Computed values

1. LaVGe<sub>3</sub> (#194), Ba<sub>La</sub> center, 1 in 6: DFT-LDA (remark: doubtful: it includes the strain energy of another functional's geometry) substitution energy 1.12 eV
2. ordered Hf<sub>0.75</sub>Zr<sub>0.25</sub>S<sub>2</sub> (#164), Ta<sub>Hf</sub> center (site 1 of 2), 1 in 9: rVV10 substitution energy 2.13 eV
3. Mg<sub>2</sub>PCl (#160), S<sub>Cl</sub> center, 1 in 7: MACE-MPA-0 (machine-learned potential) substitution energy -0.52 eV
4. Ta<sub>3</sub>NbC<sub>3</sub> (#160), N<sub>C</sub> center (site 2 of 3), 1 in 12: MS2 (remark: doubtful: it includes the strain energy of another functional's geometry) substitution energy -0.95 eV
5. Al<sub>3</sub>Sb<sub>2</sub>As (#156), Sn<sub>Al</sub> center (next to 1 As and 3 Sb), 1 in 12: r2SCAN+rVV10 (remark: doubtful: it includes the strain energy of another functional's geometry) substitution energy 1.42 eV
6. ordered Ge<sub>0.3</sub>Si<sub>0.7</sub> (#160), As<sub>Ge</sub> center (site 2 of 3), 1 in 9: DFT (PBE) substitution energy 0.53 eV
7. ThTiB<sub>4</sub> (#65), Hf<sub>Th</sub> center, 1 in 4: r2SCAN meta-GGA substitution energy 0.32 eV
8. Ga2AlP2Sb (P3m1), S substituting for P (next to 1 Al and 3 Ga), 1 in 8: DFT (PBE) substitution energy 0.17 eV
9. Ga<sub>3</sub>AlAs<sub>3</sub>Sb (#25), Si<sub>As</sub> center (site 1 of 3), 1 in 12: optB88-vdW (remark: doubtful: it includes the strain energy of another functional's geometry) substitution energy 1.27 eV
10. Al<sub>2</sub>PbGeI<sub>2</sub>, In<sub>Ge</sub> center in a sheet, 1 in 4: DFT-LDA (remark: doubtful: it includes the strain energy of another functional's geometry) substitution energy 0.16 eV
11. PbF<sub>2</sub> (#71), Ga<sub>Pb</sub> center, under +1.6% of biaxial strain in the (110) plane, 1 in 8: MACE-MPA-0 (machine-learned potential) substitution energy 1.25 eV
12. LiPd<sub>2</sub>Sn (#225), Au<sub>Pd</sub> center, 1 in 16: DFT (PBEsol) (remark: doubtful: it includes the strain energy of another functional's geometry) substitution energy 0.66 eV
13. InGa<sub>3</sub>As<sub>2</sub>Sb<sub>2</sub> (#156), Be<sub>Ga</sub> center (site 3 of 3), under +1.6% of biaxial strain in the (0001) plane, 1 in 12: MACE-MPA-0+D3(BJ) (machine-learned potential) substitution energy 0.98 eV
14. Zn<sub>2</sub>SiO<sub>4</sub> (#122), Sb<sub>Si</sub> center, 1 in 4: DFT (PBE) (remark: doubtful: it includes the strain energy of another functional's geometry) substitution energy 5.79 eV
15. ordered Ge<sub>0.375</sub>Si<sub>0.625</sub> (#25), Sn<sub>Ge</sub> center (site 1 of 3), 1 in 12: DFT (PBE) (remark: doubtful: it includes the strain energy of another functional's geometry) substitution energy 0.49 eV
16. GeSi<sub>11</sub> (#156), In<sub>Ge</sub> center, 1 in 4: DFT (PBE) (remark: doubtful: it includes the strain energy of another functional's geometry) substitution energy 1.25 eV
17. SnGe<sub>2</sub>WO<sub>8</sub> (#35), B<sub>Ge</sub> center (site 2 of 2), 1 in 4: DFT (PBE) (remark: doubtful: it includes the strain energy of another functional's geometry) substitution energy -1.03 eV
18. PdZnAl<sub>4</sub> (#23), Ga<sub>Zn</sub> center, under -1.2% of biaxial strain in the (100) plane, 1 in 4: AM05 (remark: doubtful: it includes the strain energy of another functional's geometry) substitution energy 0.08 eV
19. ordered Hf<sub>0.5</sub>Zr<sub>0.5</sub> (#187), Mo<sub>Hf</sub> center, 1 in 18: DFT (PBEsol) substitution energy 1.20 eV
20. La3Sn4 (P21/m), Ge substituting for Sn (next to 7 La and 2 Sn), 1 in 16: r2SCAN+rVV10 (remark: doubtful: it includes the strain energy of another functional's geometry) substitution energy 0.07 eV
21. SnGe13Si2 (P3m1), In substituting for Ge (site 8 of 13), 1 in 39: DFT (PBE) (remark: doubtful) substitution energy 0.81 eV
22. In3AlN4 (Pm), Ge substituting for Al, 1 in 4: optB86b-vdW (remark: doubtful: it includes the strain energy of another functional's geometry) substitution energy 2.88 eV
23. Sc4InN5 (C2/m), C substituting for N (next to 1 In and 5 Sc), 1 in 15: DFT (PBE) substitution energy 3.55 eV
24. WSSe (#156), Cl<sub>Se</sub> center (site 2 of 4), 1 in 12: SevenNet-0+D3(BJ) (machine-learned potential) substitution energy -0.05 eV
25. NaCu<sub>2</sub> (#227), Li<sub>Cu</sub> center, 1 in 16: DFT (PBEsol) substitution energy -0.02 eV
26. CdZn<sub>2</sub>S<sub>2</sub>Se (#156), Al<sub>Cd</sub> center, 1 in 4: DFT (PBE) (remark: doubtful: it includes the strain energy of another functional's geometry) substitution energy 0.07 eV
27. ordered AlAs<sub>0.5</sub>Sb<sub>0.5</sub> (#3), Sn<sub>Al</sub> center (site 2 of 2), 1 in 12: PBEsol+D3 (remark: doubtful: it includes the strain energy of another functional's geometry) substitution energy 1.13 eV
28. SnSi<sub>5</sub>C<sub>6</sub> (#156), Ga<sub>Si</sub> center (site 1 of 5), 1 in 15: RPBE (remark: doubtful: it includes the strain energy of another functional's geometry) substitution energy 1.99 eV
29. In<sub>2</sub>Ga<sub>4</sub>PSb<sub>5</sub> (#6), Mg<sub>In</sub> center (next to 4 Sb), 1 in 4: r2SCAN meta-GGA (remark: doubtful: it includes the strain energy of another functional's geometry) substitution energy 0.07 eV
30. Zr<sub>2</sub>CN (#123), Hf<sub>Zr</sub> center (next to 2 C and 4 N), 1 in 16: PET-MAD-S 1.6 (machine-learned potential) substitution energy -0.02 eV
31. TlBi<sub>2</sub> (#191), Ge<sub>Tl</sub> center, 1 in 12: DFT (PBE) substitution energy 1.00 eV
32. NbSi<sub>3</sub>C<sub>4</sub> (#156), P<sub>C</sub> center (site 2 of 4), 1 in 16: BLYP (remark: doubtful: it includes the strain energy of another functional's geometry) substitution energy 0.87 eV